Computed values

| Formula | Space group | Functional | Remark | Result |
|---|---|---|---|---|
| CaPd3 | R-3m | DFT-r2SCAN | - | plasma frequency 3.18 eV; root-mean-square Fermi velocity 2.93 ×10⁵ m/s; electrical resistivity times electron MFP 17.3 ×10⁻¹⁶ Ω m²; lowest plasma frequency ω_p 2.53 eV; largest intraband plasma frequency 3.46 eV; ρ × λ (best axis) 14.7 ×10⁻¹⁶ Ω m² |
| Zr2GaSb | P21/m | DFT-r2SCAN | - | orbital-resolved DOS at E_F for Zr 4d (eV⁻¹ per Zr atom) 0.56; orbital-resolved DOS at E_F for Ga 4s (eV⁻¹ per Ga atom) 0.010; orbital-resolved DOS at E_F for Ga 4p (eV⁻¹ per Ga atom) 0.099; orbital-resolved DOS at E_F for Sb 5s (eV⁻¹ per Sb atom) 0.008; orbital-resolved DOS at E_F for Sb 5p (eV⁻¹ per Sb atom) 0.085 |
| Hf6Rh7Al16 | Fm-3m | DFT-r2SCAN | - | average net Bader charge per Hf atom 1.21 e; average net Bader charge per Rh atom -4.17 e; average net Bader charge per Al atom 1.37 e |
| CsSrMn2Br8 | P-3 | DFT-HSE06 | - | calculated E_g (one spin channel) 5.66 eV |
| HfFeRhSn | F-43m | DFT-r2SCAN | - | volume scaling exponent of the magnetic moment 1.70; bulk modulus 165 GPa |
| C16H40As2N2Se6 | P-1 | r²SCAN with spin–orbit coupling | - | valence-band spin-splitting energy 0.00 meV; linear-in-k valence-band spin-splitting parameter 0.00 eV Å; conduction-band spin splitting 0.00 meV; spin-splitting coefficient α for conduction electrons 0.00 eV Å |
| Zr6MnSi2 | P-62m | DFT-r2SCAN | - | width of the photon-energy range with hyperbolic dispersion 0.00 eV; interband ε_2 averaged over 800–2500 nm 47 |
| Tl2RuBr2Cl4 | C2/m | r²SCAN+rVV10 | - | ΔE to next VB (same spin) 0.44 eV |
| CsYMnTe3 | Cmcm | r²SCAN+rVV10 | - | VBM-referenced center of mass of the occupied Te 5s partial DOS -10.31 eV; electron occupation of the 5p subshell per tellurium atom 4.8; VBM-referenced center of mass of the occupied Te 5p partial DOS -1.76 eV |
| C7H5NdO7S | P-1 | r²SCAN+rVV10 | 4f levels left out | linear pressure coefficient of E_g -9.4 meV/GPa; calculated bandgap volume deformation potential α_V 0.35 eV; calculated hydrostatic deformation potential of the lowest direct gap (dE/d ln V) 0.03 eV; bulk modulus 37.6 GPa |
| MgPt3 | Cmmm | DFT-r2SCAN | - | electron occupation of the 5d subshell per platinum atom 9.1; occupied Pt 5d band centre relative to E_F -3.40 eV |
| Ba3CoO5 | I4/mcm | r²SCAN+U | - | linear pressure coefficient of E_g -26.5 meV/GPa; calculated bandgap volume deformation potential α_V 2.05 eV; calculated hydrostatic deformation potential of the lowest direct gap (dE/d ln V) 2.05 eV; volume scaling exponent of the magnetic moment 0.06; bulk modulus 77.3 GPa |